Simulation summary

Task: estimate the DD-PBE0 on HSE06 geometries result for the Y-Zr pair (Y_Al–Zr_Al) in aluminium nitride (charge -1, spin 1, about Cs symmetry, nucleus: Al with 4 N at 1.88 to 1.90 Å, 5.41 Å from the atom with the most spin, mean of 2 alike) (remark: sensitive to the k-mesh; the isotropic part lacks core polarization).
Answer: ²⁷Al isotropic hyperfine coupling constant 3.48 MHz and ²⁷Al dipolar hyperfine coupling b (A_∥ = a_iso + 2b) 0.28 MHz

Task: estimate the DD-PBE0 on HSE06 geometries result for Zr on Al's site next to Zr on Al's site in α-Al2O3 [R-3c] (charge -1, spin 1/2, about Ci symmetry, nucleus: Al with 6 O at 1.83 to 2.11 Å, 2.77 Å from the atom with the most spin, mean of 2 alike) (remark: the isotropic part lacks core polarization).
Answer: ²⁷Al isotropic hyperfine coupling constant 5.15 MHz and ²⁷Al dipolar hyperfine coupling b (A_∥ = a_iso + 2b) 0.71 MHz